Q: What does DFT-PBE give for N substituting for O (site 2 of 6) in MgZnO2 (P3m1) (4.17% N)?
A: The lattice parameter a is 3.298 Å, the unit cell dimension c is 15.66 Å, the average distance from the dopant site to its 4 nearest neighbors is 1.995 Å and the volumetric strain based on volume per atom is 0.119 %.

Task: estimate the DFT-PBE result for a neutral V_Se center (next to 3 Nb) in NbWSe2Te2 (No. 156) (24-atom simulation cell).
Answer: DOS within ~0.4 eV of EF 0.278 states/eV per atom

Q: What does LAK give for In3Al3P3SbAs2 (No. 157)?
A: The conduction-band effective mass is 0.18 m₀.

Task: estimate the PET-OMAD-S (machine-learned potential) result for Cd3Zn2S3TeSe (No. 1).
Answer: aggregate shear-wave velocity VS 1.997 km/s and Debye temperature from elastic wave velocities 229.6 K

Task: estimate the DFT-PBEsol result for a Ti_In center in CuInF4 (No. 12) (1/5 substitution).
Answer: energy of substitution -3.16 eV

Task: estimate the PET-MAD-S 1.6+D3(BJ) (machine-learned potential) result for Bi4Sb2Te9 (No. 12).
Answer: arithmetic mean of the Voigt and Reuss shear moduli 15.52 GPa and E_VRH 39.32 GPa

Q: What does DFT-PBE give for a neutral N vacancy (next to 3 Si) in GeSi5N8 (I-4) (28-atom cell)?
A: The total magnetization of the cell is 1 μB and the largest atomic spin magnetic moment is 0.172 μB.

Task: estimate the DFT-PBE result for a Se_Sb center in Al4P2AsSb (No. 160) (1/4 substitution).
Answer: energy of substitution -0.69 eV

Q: What does LAK give for an As_Si center (6-fold site) in NbReSi (No. 157) (1/9 substitution) (remark: doubtful: it includes the strain energy of another functional's geometry)?
A: The energy of substitution is 1.02 eV.

Task: estimate the DFT-r2SCAN result for a Ru_Ni center in CoPdNiSi6 (No. 156) (1/4 substitution).
Answer: energy of substitution -0.16 eV

Q: What does DFT-PBE give for a thin (001)-oriented layer of MnSe (~8 Å thick) (remark: not the ground state)?
A: The DOS within ~0.2 eV of EF is 0.305 states/eV per atom, the DOS spin polarization near EF is -21.51 % and the largest atomic spin magnetic moment is 4.660 μB.

Q: What does DFT-PBEsol give for a free-standing 2D crystal of GaS?
A: The E_vac − E_CBM is 3.99 eV.